At the GGA-PBEsol level, CuAlTi2O6 (space group R3) (biaxially strained by -0.75% in the (0001) plane) (remark: doubtful) shows an electron effective mass m* of 2.89 m_e.
According to mBJ, alpha-BiB3O6 (space group C2) (+1.5% biaxial strain in the (100) plane) has an electron effective mass m* of 1.25 m_e.
At the GGA-PBE level, KHF2 (space group I4/mcm) (uniaxially strained by +1.5% along [100], zero transverse strain) shows an electron effective mass m* of 0.57 m_e.
At the LAK level, YGa2AlN4 (space group Pm) shows an electron effective mass m* of 0.22 m_e.